Simulation summary

Q: What does r2SCAN+rVV10 give for a free-standing (111) film of 5 cation layers cut from polar orthorhombic (Pca21) Hf0.5Zr0.5O2 (polar axis c, Hf and Zr in alternate planes, with 1 HF taken up on each face per 45 Å² cell) (remark: not checked against measurements; includes the effect of the field from its faces' net charge)?
A: The surface excess energy per unit area relative to the parent crystal and gaseous HF at 0 K, averaged over both sides is 0.862 J/m^2, the total energy referenced to the bulk monoclinic (P21/c) crystal and isolated HF molecules at T = 0 K is 282.9 meV per cation and the E_ads per HF on the clean slab (negative if exothermic) is -2.268 eV.

Task: estimate the r2SCAN+rVV10 result for a Pca2_1 ZrO2 (011) slab in vacuum (12 cation layers) (polar axis [001], no adsorbates, faces labeled by the initial (as-cut) polarization direction) (remark: not checked against measurements; the film left that phase as it relaxed, and what it became depends on the search).
Answer: surface excess energy per unit area relative to the parent crystal, averaged over both sides 1.666 J/m^2, relative energy with the bulk monoclinic (P21/c) phase set to zero 362.6 meV per cation and vacuum level difference between the polar faces (positive minus negative) -0.01 eV